Computed values

crystal	case	functional	remark	result
the aqueous cleavage of the Zr-O bond of Zr(OH)3-OZr(OH)3 (a cluster model of ZrO2) by HF	4 further explicit waters, etchant at 1 mol/L, an alternative to the lowest path found, a path on which the metal first binds the new group	ωB97M-V/C-PCM//B3LYP-D4	this method missed its lab check; the metal has fewer neighbors than in many solids, so may react far more easily than its film; the metal may hold too few waters; ωB97M-V's barriers on metals are below measured ones; forms with a further bridge, which can be much lower, were left out	Gibbs energy of activation at 25 °C taken as the largest increase from the reactants or any preceding minimum 67.3 kJ/mol
the aqueous cleavage of the Ga-N bond of GaF2(H2O)-NHGa(OH)2(H2O) (a cluster model of GaN) by OH⁻	3 further explicit waters, etchant at 1 mol/L, hydrolysis	r2SCAN-D4/SMD//B3LYP-D4	this method missed its lab check; the metal has fewer neighbors than in many solids, so may react far more easily than its film; the metal may hold too few waters; ωB97M-V's barriers on metals are below measured ones; forms with a further bridge, which can be much lower, were left out	Gibbs energy of activation at 25 °C taken as the largest increase from the reactants or any preceding minimum 53.6 kJ/mol; log10 of the pseudo-first-order Eyring rate constant per bond in s⁻¹ at 25 °C and 1 mol/L etchant 3.4
aqueous cleavage of the Si-O bond of SiF2-O in the ring SiF2O(SiH2O) (a cluster model of strained SiO2) by HF with H3O⁺	microsolvated by 3 additional H2O, c(preassociated etchant) = 1 mol/L, associative path	LC-ωPBE-D3(BJ)/SMD//B3LYP-D4	this method missed its lab check; rough, as its top isn't a saddle	Gibbs energy of activation at 25 °C taken as the largest increase from the reactants or any preceding minimum 37.6 kJ/mol; decadic logarithm of the Eyring–Polanyi rate per bond in s⁻¹ at 25 °C with the pre-formed etchant complex at 1 mol dm⁻³ 6.2
cleavage of the Si–O bond by HF in water for the Si(OH)2F-OSi(OH)3 cluster model of SiO2	6 additional explicit H₂O, etchant at 1 mol L⁻¹, associative reaction path	ωB97M-V/SMD//B3LYP-D4	this method missed its lab check	Gibbs energy of activation at 25 °C taken as the largest increase from the reactants or any preceding minimum 30.9 kJ/mol; log10 of the pseudo-first-order Eyring rate constant per bond in s⁻¹ at 25 °C and 1 mol/L etchant 7.4; log_10 of the per-bond second-order Eyring rate constant (M⁻¹ s⁻¹) at 25 °C in the dilute limit 7.4
aqueous cleavage of the Si-Si bond of Si(OH)-Si across the dimer of a nine-atom cage cut from Si(100) and capped with H (a cluster model of silicon) by F⁻	3 additional explicit H₂O, etchant at 1 mol L⁻¹, associative reaction path	LC-ωPBE-D3(BJ)/SMD//B3LYP-D4	this method missed its lab check	Gibbs energy of activation at 25 °C taken as the largest increase from the reactants or any preceding minimum 58.9 kJ/mol; log10 of the pseudo-first-order Eyring rate constant per bond in s⁻¹ at 25 °C and 1 mol/L etchant 2.5
the aqueous cleavage of the Si-C bond of Si(OH)2-CH2 in the ring Si(OH)2CH2(SiH2CH2) (a cluster model of SiC or SiCO) by water	3 further explicit waters, in pure water, direct path with no adduct	r2SCAN-D4/SMD//B3LYP-D4	this method missed its lab check	Gibbs energy of activation at 25 °C taken as the largest increase from the reactants or any preceding minimum 111.6 kJ/mol; log10(k_Eyring/s⁻¹) per bond at 25 °C in pure water -6.8
the aqueous cleavage of the Si-Ge bond of SiH(GeH3)F-GeH3 (a cluster model of SiGe) by OH⁻	3 further explicit waters, etchant at 1 mol/L, associative path	r2SCAN-D4/SMD//B3LYP-D4	this method missed its lab check; ωB97M-V's barriers for Ge and SiGe are far above those from measured etch rates	Gibbs energy of activation at 25 °C taken as the largest increase from the reactants or any preceding minimum 28.6 kJ/mol; log10 of the pseudo-first-order Eyring rate constant per bond in s⁻¹ at 25 °C and 1 mol/L etchant 7.8
the aqueous cleavage of the Zn-O bond of Zn(OH)(H2O)2-OSn(OH)3 (a cluster model of an oxide of In, Ga, Zn or Sn, such as IGZO or ITO) by HCl	3 further explicit waters, etchant at 1 mol/L, its parts already together, a path on which the metal first binds the new group	ωB97M-V/C-PCM//B3LYP-D4	this method missed its lab check; the metal has fewer neighbors than in many solids, so may react far more easily than its film; the metal may hold too few waters; ωB97M-V's barriers on metals are below measured ones; forms with a further bridge, which can be much lower, were left out	Gibbs energy of activation at 25 °C taken as the largest increase from the reactants or any preceding minimum 29.7 kJ/mol; decadic logarithm of the Eyring–Polanyi rate per bond in s⁻¹ at 25 °C with the pre-formed etchant complex at 1 mol dm⁻³ 7.6